Computed values

LiNbF6 in R-3 by r2SCAN meta-GGA -> frequency of the strongest Raman-active phonon 686 cm⁻¹, area percentage of the strongest Raman peak 46, Raman scattering efficiency S of the strongest mode 70 ×10⁻⁹ per cm per sr, Raman efficiency summed over all modes 150 ×10⁻⁹ per cm per sr, average high-frequency dielectric constant ε∞ 2.20
natrotantite (Na2Ta4O11) by r2SCAN meta-GGA -> frequency of the strongest Raman-active phonon 179 cm⁻¹, area percentage of the strongest Raman peak 19, Raman scattering efficiency S of the strongest mode 140 ×10⁻⁹ per cm per sr, Raman efficiency summed over all modes 720 ×10⁻⁹ per cm per sr, average high-frequency dielectric constant ε∞ 4.76